Computed values

formula  case  method  remark  result
bare Ru(0001)  tris(dimethylamino)silane adsorbed on a full inhibitor layer of aniline (bound by aniline → C6H6N* + ½ H2; 1.9 per nm²), 1.57 nm² cell  r²SCAN+rVV10  -  d_min(N_molecule–H_inhibitor) 2.31 Å; vertical distance of the precursor's Si above the undisturbed layer's highest heavy atom 1.7 Å; net QTAIM (Bader) charge of the adsorbed species -0.01 e
amorphous SiO2 with 4.1 OH per nm²  bis(tert-butylimido)bis(dimethylamido)molybdenum adsorbed on a full inhibitor layer of acetic acid (bound by AcOH + OH* → C2H3O2* + H2O; 3.4 per nm²), 1.45 nm² cell  r²SCAN+rVV10  one patch of a glass that a learned potential made; the slab has a lower form  d_min(N_molecule–H_inhibitor) 2.47 Å; vertical distance of the precursor's Mo above the undisturbed layer's highest heavy atom 2.1 Å; net QTAIM (Bader) charge of the adsorbed species 0.04 e
a-TiO₂ with an OH site density of 4.1 sites/nm²  tetrakis(dimethylamido)hafnium adsorbed on a full inhibitor layer of trimethoxy(propyl)silane (bound by Si(nPr)(OMe)3 + H* → SiC5H13O2* + CH4O; 2.0 per nm²), surface cell area 1.46 nm²  r²SCAN+rVV10  one patch of a glass that a learned potential made  d_min(N_molecule–H_inhibitor) 2.55 Å; vertical distance of the precursor's Hf above the undisturbed layer's highest heavy atom 0.2 Å; net QTAIM (Bader) charge of the adsorbed species 0.03 e